DFT (r2SCAN) run on RuAl [Pm-3m], Nb on Al's site at the top of the slip by [001] on (110) (remark: this method probably overstates the magnetism) finished: magnetic moment of the niobium atom on the lattice site closest to the fault = 0.03 μB, μ(Nb) far from the fault = 0.00 μB
DFT (r2SCAN) run on excess Nb atom in non-crystalline Ti₃₇Al₂₇C₃₆, inserted into the largest voids, then relaxed, average over sites (remark: a learned potential made the glass) finished: magnetic moment of Nb at its equilibrium site = 0.0 μB, dNN of Nb at its relaxed site = 2.18 Å